Formula	Space group	Method	Remark	Formation energy per atom [eV/atom]
Hf2SnSe6	P-3m1	PET-OMat-S (machine-learned potential)	doubtful: it includes the strain energy of another functional's geometry	-1.00